Calculated properties

compound, case, method, remark, average length of the stretching bonds [Å]
α-cristobalite SiO2(101) with 4.9 single silanols per nm², "band of the Si-O stretch of OH bonded to Si (the higher in wavenumber of 2 such; one mode per cell) at the reacting site after the step O-Hf(C5H5)2Cl* + H2O → O-Hf(C5H5)2(OH)* + HCl (earlier: HfCp2Cl2 binds at O-H and loses Cl as HCl), 1.6 nm² cell", DFT (PBEsol), another conformer than in r2SCAN+rVV10; the product may have lower forms, 1.607